* ferroelectric orthorhombic HfO2, O vacancy defect, O site surrounded by 4 Hf atoms averaging 2.18 Å away, m_tot(q = 0) = 0 μB, m_tot(q = -1) = 1 μB: hybrid DFT (HSE06) (remark: such energies were too low in their lab check) vertical absorption energy for exciting an electron from the defect at charge -1 to the conduction band 1.62 eV, vertical luminescence energy for valence-band hole capture, initial defect charge -1 4.46 eV